Simulation summary

Calculations on gaseous Sn(hmds)(C7H11N2) (C7H11N2 has SMILES CN(C)Cc1ccc[n-]1) (from the crystal with space group P21/c, 4 formula units per primitive cell) with rev-vdW-DF2 yield a dipole moment of 4.16 D and a mean Sn-N bond length of 2.256 Å. Calculations on gaseous CoMe(CO)4 (name: tetracarbonyl(methyl)cobalt) with ωB97M-V without VV10//ωB97X-D3(BJ) yield a dipole moment of 0.46 D. Calculations on gaseous MoCl3 with ωB97X-D3(BJ) yield a dipole moment of 0.00 D. With PBE0-D3(BJ), we obtain for gaseous Mo(NH2)6 a dipole moment of 0.00 D, a HOMO energy of -6.31 eV, a calculated HOMO-LUMO gap of 4.41 eV, a zero-point energy of 414.4 kJ/mol, a standard entropy at 298 K of 406 J/(mol K) and a harmonic wavenumber of the strongest infrared band of 498 cm-1. Calculations on gaseous HfC10ClH30N3Si2, the monomer of Hf2(hmds)2(NMe2)4Cl2 (from the crystal with space group C2/c, 2 formula units per primitive cell) with rev-vdW-DF2 yield a dipole moment of 2.52 D. Calculations on gaseous W(SiH2Br)Br4 with ωB97X-D3(BJ) yield a dipole moment of 2.25 D. With PBE0-D3(BJ), we obtain for gaseous SbEtCl2 a dipole moment of 3.08 D, a HOMO energy of -7.47 eV, a calculated HOMO-LUMO gap of 5.90 eV, a zero-point energy of 177.2 kJ/mol, a standard entropy at 298 K of 378 J/(mol K) and a harmonic wavenumber of the strongest infrared band of 350 cm-1. Calculations on gaseous Ru(NH2)2 (name: diamidoruthenium) with ωB97M-V without VV10//ωB97X-D3(BJ) (remark: a ground state's spin is unsure) yield a dipole moment of 0.97 D. With scalar-relativistic r2SCAN, we obtain for a single gas-phase pair of neutral K and Te atoms (positive sign corresponds to δ+ on Te, lowest electronic state obtained) a dipole moment (1.2 Å apart) of -4.05 D, a dipole moment (1.3 Å apart) of -1.23 D, a dipole moment (1.4 Å apart) of -1.39 D, a dipole moment (1.5 Å apart) of -1.39 D, a dipole moment (1.6 Å apart) of -1.60 D and a dipole moment (1.8 Å apart) of -4.06 D. Calculations on gaseous PtBr(CO)2 (name: bromodicarbonylplatinum) with ωB97M-V without VV10//ωB97X-D3(BJ) yield a dipole moment of 3.27 D. With PBE0-D3(BJ), we obtain for gaseous SnH3(OEt) a dipole moment of 1.30 D, a HOMO energy of -7.46 eV, a calculated HOMO-LUMO gap of 6.96 eV, a zero-point energy of 235.8 kJ/mol, a standard entropy at 298 K of 349 J/(mol K) and a harmonic wavenumber of the strongest infrared band of 1932 cm-1. With ωB97X-D3(BJ), we obtain for gaseous MoO(OSi(OH)(OSiH3)2)F3 a dipole moment of 3.17 D. Calculations on gaseous YH3 with PBE0-D3(BJ) yield a dipole moment of 2.59 D, a HOMO energy of -7.07 eV, a calculated HOMO-LUMO gap of 4.99 eV, a zero-point energy of 34.2 kJ/mol, a standard entropy at 298 K of 244 J/(mol K) and a harmonic wavenumber of the strongest infrared band of 1444 cm-1. Calculations on a single gas-phase pair of neutral Mg and Fe atoms (positive sign corresponds to δ+ on Fe, lowest electronic state obtained) with scalar-relativistic r2SCAN yield a dipole moment (0.45 Å apart) of 2.68 D, a dipole moment (0.5 Å apart) of 1.88 D, a dipole moment (0.6 Å apart) of 0.73 D, a dipole moment (0.7 Å apart) of -0.28 D, a dipole moment (0.8 Å apart) of -1.48 D and a dipole moment (0.9 Å apart) of -2.24 D. With ωB97M-V without VV10//ωB97X-D3(BJ), we obtain for gaseous GeH3Cl (name: chlorogermane) a dipole moment of 2.04 D. Calculations on gaseous NbCl4(NH2) with PBE0-D3(BJ) yield a dipole moment of 2.27 D, a HOMO energy of -8.74 eV, a calculated HOMO-LUMO gap of 4.80 eV, a zero-point energy of 82.5 kJ/mol, a standard entropy at 298 K of 402 J/(mol K) and a harmonic wavenumber of the strongest infrared band of 389 cm-1.